First-principles data

rVV10 predicts that In2Sb4Se4Te5 (Cm) has a near-Fermi-level density of states (DOS, window half-width ≈ 0.4 eV) of 0.231 states/eV per atom.
PBEsol gives a (11-20)-oriented surface of HgS2Sn (P-3m1) (5.4 Å thick film) a specific surface energy of 0.5 J/m^2.